DFT results

reaction AlH(CH₃)I* → AlHI* + CH₃* on Al-terminated γ-TiAl(110) | rev-vdW-DF2 (remark: this method puts whole depositions too far uphill) | surface reaction energy ΔE, each adsorbate in its own cell: 0.36 eV